Crystal; Symmetry; Case; Method; Ionization potential (IP) [eV]
diamond-cubic Ge; Fd-3m; (111) surface, 6.7 Å film, hydrogen-capped; r²SCAN; 4.81
antifluorite Li2Se; Fm-3m; (110) surface, 8.5 Å film; RPBE; 4.96
rock-salt CaSe; Fm-3m; (001) surface, 17.9 Å film; PBE; 4.80
orthorhombic Ge₂N₂O; Imm2; (110)-oriented surface, 8.8 Å film; HSE06; 7.71